First-principles data

DFT (r2SCAN) run on Li2TaN2F (Pmmn, #59) finished: conduction-band density-of-states effective mass = 4.7 m₀, conduction-band effective DOS at room temperature = 2.5e+20 cm⁻³, gap to the next-higher conduction band = 0.00 eV, effective mass of holes = 0.43 m₀, hole DOS effective mass = 1.1 m₀, N_V (300 K) = 3e+19 cm⁻³